Computed values

Q: What does PET-OMat-S (machine-learned potential) give for a neutral vacancy on the Cu sublattice (V(Cu)) in Sc8PdCu2 in C2/m, no. 12 (vs. pure elements, 33 atoms/cell)?
A: The defect formation enthalpy ΔHf is 1.30 eV.

Q: What does HSE03 give for the Lu2O3 (10-11) surface in R-3c, no. 167 (slab thickness = 9.2 Å)?
A: The theoretical minimum direct band gap is 4.064 eV.
Experimentally, bulk Lu2O3 (cubic, Ia-3) has a band gap of 5.8 eV.

Task: estimate the PET-OMAD-S (machine-learned potential) result for a neutral vacancy on the Sn sublattice (V(Sn)) (site 2 of 3) in Sn3SbBi3 in P-1, no. 2 (vs. pure elements, 28 atoms/cell).
Answer: defect formation enthalpy ΔHf 0.66 eV

Q: What does r²SCAN give for Nb substituting for Zr (3-fold site) in ZrMoCN in P3 (1 in 9)?
A: The ΔE_sub is 0.22 eV.